First-principles data

Within HSE06, a tantalum–nitrogen defect pair (Ta(Hf)–N(O)) in m-HfO2 (most stable geometry for each charge state) (remark: the supercell may bias an open shell's anisotropy; not checked against measurements) is found to have a change in formation energy per unit tensile biaxial strain in the (001) plane for charge state -1 with the Fermi level at the valence band maximum of -29 meV/% and a formation energy change per unit tensile strain under [100] uniaxial stress, q = -1, E_F at the valence band maximum of -49 meV/%.